With DFT-r2SCAN, we obtain for MnCoGe (P4/nmm) a CIELAB lightness L* of 79, a CIELAB a* (+ red, − green) of 3, a b* coordinate in CIELAB colour space of 3 and a C* of 4.
With DFT-r2SCAN, we obtain for the Nb-Pt-Cu compound NbPt₂Cu (P4/mmm) a CIELAB lightness L* of 82, a CIELAB a* (+ red, − green) of 2, a b* coordinate in CIELAB colour space of 4 and a C* of 4.
Calculations on the W-Fe-Ni compound WFe₂Ni₂ (C2/m) with DFT-r2SCAN yield a CIELAB lightness L* of 80, a CIELAB a* (+ red, − green) of 2, a b* coordinate in CIELAB colour space of 0.00 and a C* of 2.
Calculations on the Sc-Mg-Ir-Cu compound Sc₄MgIr₂Cu (R-3m) with DFT-r2SCAN yield a CIELAB lightness L* of 69, a CIELAB a* (+ red, − green) of 3, a b* coordinate in CIELAB colour space of 2 and a C* of 3.
Calculations on the Y-Ag-Al compound Y₂AgAl (Pmma) with DFT-r2SCAN yield a CIELAB lightness L* of 78, a CIELAB a* (+ red, − green) of -1, a b* coordinate in CIELAB colour space of 4 and a C* of 4.
Calculations on As₃GeLa₂Pd₄ (P-4m2) with DFT-r2SCAN yield a CIELAB lightness L* of 74, a CIELAB a* (+ red, − green) of -2, a b* coordinate in CIELAB colour space of 3 and a C* of 4.
Calculations on LaAg6Sn6 (Immm) with DFT-r2SCAN yield a CIELAB lightness L* of 85, a CIELAB a* (+ red, − green) of 1, a b* coordinate in CIELAB colour space of 2 and a C* of 2.
Calculations on lanthanum platinum germanide (LaPt₃Ge) (I4mm) with DFT-r2SCAN yield a CIELAB lightness L* of 78, a CIELAB a* (+ red, − green) of -6, a b* coordinate in CIELAB colour space of 6 and a C* of 8.
With DFT-r2SCAN, we obtain for the Mg-Ta-Pd compound MgTaPd₂ (P4/mmm) a CIELAB lightness L* of 82, a CIELAB a* (+ red, − green) of -5, a b* coordinate in CIELAB colour space of 15 and a C* of 16.
With DFT-r2SCAN, we obtain for yttrium hafnium arsenide (Y₂HfAs₃) (I4/mmm) a CIELAB lightness L* of 65, a CIELAB a* (+ red, − green) of 0.00, a b* coordinate in CIELAB colour space of -4 and a C* of 4.
With DFT-r2SCAN, we obtain for copper zinc manganese sulfide (Cu₂ZnMnS₄) (I-42m) a CIELAB lightness L* of 40, a CIELAB a* (+ red, − green) of -5, a b* coordinate in CIELAB colour space of -22 and a C* of 23.
With DFT-r2SCAN, we obtain for the Sr-Cd-Ga compound SrCdGa₃ (I-4m2) a CIELAB lightness L* of 82, a CIELAB a* (+ red, − green) of 1, a b* coordinate in CIELAB colour space of 2 and a C* of 2.
Calculations on scandium manganese boride (ScMn₂B₂) (I4/mmm) with DFT-r2SCAN yield a CIELAB lightness L* of 80, a CIELAB a* (+ red, − green) of -1, a b* coordinate in CIELAB colour space of 1 and a C* of 1.
Calculations on the La-Zn compound La₂Zn (Pnma) with DFT-r2SCAN yield a CIELAB lightness L* of 86, a CIELAB a* (+ red, − green) of -2, a b* coordinate in CIELAB colour space of 2 and a C* of 3.
Calculations on BiIn3Te4 (Immm) with r2SCAN+rVV10 yield a CIELAB lightness L* of 79, a CIELAB a* (+ red, − green) of 1, a b* coordinate in CIELAB colour space of -6 and a C* of 6.
With DFT-r2SCAN, we obtain for the Hf-Ir-Ga compound HfIrGa (Pnma) a CIELAB lightness L* of 74, a CIELAB a* (+ red, − green) of 4, a b* coordinate in CIELAB colour space of -3 and a C* of 5.
With DFT-r2SCAN, we obtain for the Sr-Y-Ag compound SrY₃Ag₄ (P4/mmm) a CIELAB lightness L* of 68, a CIELAB a* (+ red, − green) of 3, a b* coordinate in CIELAB colour space of 1 and a C* of 3.
Calculations on CHf₂Te (P6₃/mmc) with DFT-r2SCAN yield a CIELAB lightness L* of 73, a CIELAB a* (+ red, − green) of 2, a b* coordinate in CIELAB colour space of 12 and a C* of 12.
With DFT-r2SCAN, we obtain for PdZn2In (Cmcm) a CIELAB lightness L* of 85, a CIELAB a* (+ red, − green) of -2, a b* coordinate in CIELAB colour space of 2 and a C* of 3.
Calculations on Y2Ni5Zn5 (Pmmm) with DFT-r2SCAN yield a CIELAB lightness L* of 81, a CIELAB a* (+ red, − green) of 0.00, a b* coordinate in CIELAB colour space of 2 and a C* of 2.
Calculations on YZnTe2 (Amm2) with r2SCAN+rVV10 yield a CIELAB lightness L* of 65, a CIELAB a* (+ red, − green) of 1, a b* coordinate in CIELAB colour space of -2 and a C* of 3.
Calculations on copper nickel selenide (CuNiSe₂) (P-1) with DFT-r2SCAN yield a CIELAB lightness L* of 74, a CIELAB a* (+ red, − green) of -1, a b* coordinate in CIELAB colour space of 9 and a C* of 9.
With DFT-r2SCAN, we obtain for manganese nickel silicide (MnNi₅Si) (P4/mmm) a CIELAB lightness L* of 83, a CIELAB a* (+ red, − green) of 0.00, a b* coordinate in CIELAB colour space of 2 and a C* of 2.
With DFT-r2SCAN, we obtain for ScMoB3 (Cmcm) a CIELAB lightness L* of 77, a CIELAB a* (+ red, − green) of 0.00, a b* coordinate in CIELAB colour space of 6 and a C* of 6.
With DFT-r2SCAN, we obtain for the Pd-Zn-In-Sn compound Pd₄Zn₂InSn (P4/mmm) a CIELAB lightness L* of 74, a CIELAB a* (+ red, − green) of 22, a b* coordinate in CIELAB colour space of 16 and a C* of 27.
Calculations on the Nb-Pt-Zn compound NbPt₈Zn₂ (C2/m) with DFT-r2SCAN yield a CIELAB lightness L* of 82, a CIELAB a* (+ red, − green) of 0.00, a b* coordinate in CIELAB colour space of -1 and a C* of 1.
Calculations on hafnium tantalum aluminum boride (Hf₂TaAlB₈) (P6/mmm) with DFT-r2SCAN yield a CIELAB lightness L* of 78, a CIELAB a* (+ red, − green) of 0.00, a b* coordinate in CIELAB colour space of 1 and a C* of 1.
Calculations on hafnium carbide (Hf₂C) (R-3m) with DFT-r2SCAN yield a CIELAB lightness L* of 73, a CIELAB a* (+ red, − green) of 4, a b* coordinate in CIELAB colour space of 10 and a C* of 11.
With DFT-r2SCAN, we obtain for strontium yttrium nickel arsenide (SrYNi₂As₂) (P-3m1) a CIELAB lightness L* of 72, a CIELAB a* (+ red, − green) of -6, a b* coordinate in CIELAB colour space of 19 and a C* of 20.
With DFT-r2SCAN, we obtain for the Y-Ru-Pt compound Y₅RuPt₂ (Pbam) a CIELAB lightness L* of 75, a CIELAB a* (+ red, − green) of 2, a b* coordinate in CIELAB colour space of 1 and a C* of 2.
Calculations on the Pd-Au-Al compound PdAuAl₂ (P4/mmm) with DFT-r2SCAN yield a CIELAB lightness L* of 83, a CIELAB a* (+ red, − green) of 0.00, a b* coordinate in CIELAB colour space of -1 and a C* of 1.
With DFT-r2SCAN, we obtain for Pd5AuBi4 (I4) a CIELAB lightness L* of 87, a CIELAB a* (+ red, − green) of 0.00, a b* coordinate in CIELAB colour space of 3 and a C* of 3.